Simulation summary

Calculations on aqueous [MnF3(H2O)3]⁻ (octahedral, sextet) with B3LYP-D4/C-PCM with 12 explicit outer waters yield a d_avg(Mn–F) of 2.091 Å, an average Mn–O_w bond distance of 2.316 Å, a number of hydrogen bonds donated to outer-sphere water molecules of 6 and a number of H-bonds accepted from outer-shell waters of 8.